(110)-oriented Cd₂Sn₃O₈ surface (space group C2/m), 10.9 Å film
functional: MACE-MPA-0 (machine-learned potential)
surface energy γ: 0.93 J m⁻²

ScAlO₃ (space group R3c)
functional: PBEsol
remark: without LO-TO splitting
highest optical phonon frequency at Γ: 698 cm-1

Ba₂HFCl₂ (space group P4̄m2)
functional: PBE0@PBE
computed band-gap energy: 5.78 eV

TiSn₄S₁₀ (space group C2/m), two-dimensional structure, 1 layer
functional: LDA
cleavage energy E_cl: 0.25 J m⁻²

HfPt3S3Te2Se3, sheet
functional: PBE
remark: doubtful
E_vac − E_CBM: 4.58 eV

(001)-oriented C54 TiSi₂ surface (space group Fddd), 8.5 Å film
functional: PBEsol
surface energy γ: 2.17 J m⁻²

α-GeSe (space group Pnma), sheet, 2 layers
functional: LDA
directionally averaged hole effective mass (harmonic mean): 0.267 m₀

CrCo2Si (space group Fm-3m)
functional: PBEsol
DOS near E_F (about ±0.4 eV): 0.709 states/eV per atom
DOS spin polarization near E_F: 75.19 %
highest spin magnetic moment among all atomic sites: 1.866 Bohr magnetons